We ran LAK on CoMnSc12Te4 (P-62m, no. 189) (at 8 GPa) and found that its density of states N(E) averaged over approximately EF ± 0.4 eV is 0.839 states/eV per atom.
We ran revPBE on PbCuNi2 (P3m1, no. 156) and found that its density of states N(E) averaged over approximately EF ± 0.4 eV is 0.666 states/eV per atom.
When TaZrGe2 (Immm, no. 71) is calculated with PW91, the density of states N(E) averaged over approximately EF ± 0.4 eV is 0.463 states/eV per atom.
When Lu2Pt8GaSb (R3m) (at 20 GPa) is calculated with PBEsol (remark: doubtful: the average over energy may be far from the value at the Fermi level itself, and can even change the other way), the density of states N(E) averaged over approximately EF ± 0.4 eV is 0.431 states/eV per atom.
We ran PBE on NbHf3S8 (P2/m, no. 10) (ε_[010] = +3%, uniaxial) (remark: doubtful) and found that its density of states N(E) averaged over approximately EF ± 0.4 eV is 0.268 states/eV per atom.
We ran r2SCAN on Al8TaTi3 (Imm2, no. 44) and found that its density of states N(E) averaged over approximately EF ± 0.4 eV is 0.432 states/eV per atom.
When Ga2NP (Amm2, no. 38) is calculated with PBE+D3(BJ), the density of states N(E) averaged over approximately EF ± 0.4 eV is 0.054 states/eV per atom.
When GaAlNAs (Pm) is calculated with PBE, the density of states N(E) averaged over approximately EF ± 0.4 eV is 0.130 states/eV per atom and the configurational energy (Pmm2 ordering taken as zero) is 4.621 meV/atom.
When Y2Bi2NCl (P3m1) is calculated with optB88-vdW, the density of states N(E) averaged over approximately EF ± 0.4 eV is 0.576 states/eV per atom.
We ran PBEsol on NbTa5N6 (P-6, no. 174) (ε_[11-20] = -1.2%, uniaxial) and found that its density of states N(E) averaged over approximately EF ± 0.4 eV is 0.107 states/eV per atom, its strain energy is 2.433 meV/atom and its uniaxial stress (+ tensile, − compressive) is -5.471 GPa.
When Ti2RuHfO8 (P2, no. 3) is calculated with PBEsol, the density of states N(E) averaged over approximately EF ± 0.4 eV is 0.298 states/eV per atom and the maximum spin magnetic moment on a single atom is 1.351 μ_B.
When Ti2MnO4 (Fd-3m, no. 227) (ε_[001] = +2%, uniaxial) is calculated with PBEsol, the density of states N(E) averaged over approximately EF ± 0.4 eV is 0.519 states/eV per atom, the spin polarization ratio near the Fermi energy is -34.68 %, the maximum spin magnetic moment on a single atom is 4.083 μ_B, the strain energy is 1.328 meV/atom and the uniaxial stress (+ tensile, − compressive) is 2.181 GPa.
When MoW2TaS8 (Pmm2, no. 25) (ε_[100] = -1%, uniaxial) is calculated with GFN1-xTB (tight binding), the density of states N(E) averaged over approximately EF ± 0.4 eV is 0.368 states/eV per atom, the strain energy is 0.926 meV/atom and the uniaxial stress (+ tensile, − compressive) is -1.868 GPa.
We ran LDA on Zr5HfN6 (C2/m, no. 12) and found that its density of states N(E) averaged over approximately EF ± 0.4 eV is 0.330 states/eV per atom.
When Al4In2N5P (P3m1, no. 156) ((0001) plane strained biaxially by -1%) is calculated with PBE, the density of states N(E) averaged over approximately EF ± 0.4 eV is 0.049 states/eV per atom.
When Ga3Al3N5Sb (Cm) is calculated with PBE+D4 (remark: doubtful), the density of states N(E) averaged over approximately EF ± 0.4 eV is 0.114 states/eV per atom.